With PET-OMat-S (machine-learned potential), we obtain for orthorhombic Mn₂Hg₅Ga (space group Pbam, no. 55) (remark: not the ground state) a shear modulus (Hill average) of 10.73 GPa, a Young's modulus (Hill average) of 29.19 GPa, a Poisson's ratio (Hill average) of 0.360, a longitudinal speed of sound in a polycrystal of 2.088 km/s, a transverse speed of sound in a polycrystal of 0.975 km/s and an elastic Debye temperature of 117.1 K.